Simulation summary

When trigonal YLuO₃ (P3m1, no. 156) is calculated with DFT (PBE), the me* is 0.46 m₀.
We ran LDA+U on rhombohedral ordered Mg₀.₅Zn₀.₅O (R-3m, no. 166) and found that its me* is 0.29 m₀.